First-principles data

- H/Si(100)-(2×1) at 1 ML coverage (one H on each dimerized Si), gain peak (mostly the rock of CH3 bonded to N; the higher in wavenumber of 2 such) in the infrared difference spectrum (after less before, reacting groups only, field normal to the surface, 20 cm-1 line width) of the step Si-H* + HfCp(NMe2)3 → Si-Hf(C5H5)(NMe2)2* + HNMe2, supercell cross-section 1.2 nm²: r2SCAN+rVV10 (remark: the product may have lower forms) harmonic wavenumber 1278 cm-1
- α-cristobalite SiO₂(101) surface with 4.9 NH₂/nm², band of the scissor of NH2 bonded to Si (one mode per cell) at the reacting site after the step N-H* + Hf(NEtMe)4 → N-Hf(NEtMe)3* + HNEtMe, supercell cross-section 1.6 nm²: r2SCAN+rVV10 (remark: such values missed their lab check in r2SCAN+rVV10; one of several forms of this termination; the product may have lower forms) harmonic wavenumber 1570 cm-1, harmonic wavenumber with D in place of H 1170 cm-1